| Formula | Symmetry | Theory | Calculated band gap [eV] |
|---|---|---|---|
| Rb4Cu8ScGa11O24 | P2/m | r2SCAN | 1.55 |
| Hg9O2F14 | P-3 | an optimally tuned hybrid with spin-orbit coupling | 2.33 |